Computed values

Task: estimate the DFT-r2SCAN result for interstitial H in diamond-cubic Ge in Fd-3m (at the measured lattice, charge -1, C3v symmetry) (remark: the cell may be too small).
Answer: bond length H-Ge (at the defect, 64-site cell, one k-point) 1.641 Å and net spin moment 0 μB

Q: What does PBEsol at r2SCAN's lattice give for Ge on Ga's site next to interstitial H in beta-Ga2O3 in C2/m (charge 0, at a 4-fold site of Ga, C1 symmetry)?
A: The bond length H-Ge (at the defect) is 1.588 Å.

Task: estimate the DFT-r2SCAN result for a defect pair of hydrogen in an interstitial position and a silicon vacancy defect in zinc-blende Si0.5Ge0.5 (ordered phase of the alloy, net charge 0, Cs point symmetry).
Answer: bond length H-Ge (at the defect, 64-site cell, one k-point) 1.540 Å and net spin moment 1 μB